Computed values

r2SCAN meta-GGA run on Rb2TeBr4I2 [I4/m] (remark: without LO-TO splitting) finished: highest-frequency Γ mode without LO–TO splitting = 179 1/cm
HSE06+BSE run on PbCa₃F₈ [No. 221], +1.6% biaxial strain in the (001) plane finished: EB of the lowest-lying direct exciton = 1.444 eV, excitation energy of the lowest-lying bright excitonic state = 5.498 eV, RI at 589 nm (incl. excitons) = 1.680
DFT (PBEsol) run on Sn₃SbO₄F₃ [No. 146] finished: static dielectric constant κ = 25.0
HSE06 hybrid DFT run on FeBiB₂O₆ [No. 148], on the lattice of YFeB2O6 finished: computed bandgap energy = 2.86 eV